| Formula | Symmetry | Case | Theory | Remark | Result |
|---|---|---|---|---|---|
| Nb$_2$GaC MAX phase | P6$_3$/mmc | +0.8% biaxial strain in the (10-10) plane | PBEsol | without LO-TO splitting | highest Γ-point phonon frequency 658 1/cm |
| Ag5 Pt1 | Pmmm | - | r²SCAN | - | cell volume per atom 17 Å3/atom |
| O1-NiO$_2$ | - | +0.75% uniaxial strain along [1-100] | optPBE-vdW | - | theoretical E$_g$ (direct) 0.993 eV |
| Ba1 C4 Ca1 N4 S4 | C2 | - | PET-OMAD-S (machine-learned potential) | - | bulk modulus B 23 GPa |